According to PET-OMAD-S (machine-learned potential), gamma-TiAl (P4/mmm) has a volume per atom of 15.8 A^3/atom.